Task: estimate the DFT-HSE06 result for Sr$_{2}$Ta$_{2}$O$_{7}$(110) surface (Cmcm) (SrO termination above O, from the bulk band edges).
Answer: ionization potential 6.21 eV

Q: What does DFT-HSE06 give for Rb$_{4}$B$_{9}$S$_{9}$(010) surface (P$\bar{1}$) (Rb$_{3}$S termination above S, from the bulk band edges)?
A: The ionization potential is 5.18 eV.

Q: What does r²SCAN+rVV10 give for KF·2H$_{2}$O(100) surface (Pmc2$_{1}$) (F$_{0.5}$H$_{2}$O (out of FH$_{2}$O) termination above H, from the bulk band edges)?
A: The ionization potential is 7.01 eV.

Task: estimate the DFT-r2SCAN result for Cu$_{2}$ScO$_{4}$(111) surface (C2/c) (Cu termination above 2 O, from the bulk band edges).
Answer: ionization potential 5.79 eV